Computed values

## Ge8 Ni1 Ti1 W2 (Pm)
PET-OMat-S (machine-learned potential) results
θ_D from the mean sound velocity: 357.1 K

## Mo3 S6 Se2 W1 (P3m1)
PBE+D3(BJ) results
unit-cell parameter a: 3.181 Å
cell length c: 24.49 Å

## silicon dicarbide (10-11) (P-3m1), 11.9 Å film
PBEsol results
average nearest-neighbor distance ⟨d_NN⟩: 1.619 Å
slab thickness between the outermost nuclei: 11.15 Å
shortest interatomic distance d_min: 1.373 Å

## Al2 Bi1 O6 Ru1 (R3), point defect Mn_Al (site 2 of 2), 12.5% Mn
PBEsol results
remark: doubtful
density of states N(E) averaged over approximately E_F ± 0.4 eV: 0.344 states/eV per atom
degree of spin polarisation around E_F: -51.38 %

## Al1 Ga4 Sb5 (R3m)
PET-OMat-S+D3(BJ) (machine-learned potential) results
G_H: 29.65 GPa
E_Hill: 74.11 GPa
elastic stiffness coefficient c11: 94.42 GPa
elastic stiffness coefficient c12: 29.67 GPa
elastic stiffness coefficient c13: 23.71 GPa
elastic stiffness coefficient c33: 101.0 GPa

## antifluorite lithium selenide, point defect As_Se, 1 in 16
LDA results
M_tot per cell: 1 μ_B
largest atomic spin magnetic moment: 0.267 μ_B

## Mg3 O4 Zn1 (Pm-3m)
PBEsol results
volume per atom: 9 A^3/atom

## IrO2 (P42/mnm), (100) surface, 11.4 Å film
LDA results
surface energy: 2.8 J m⁻²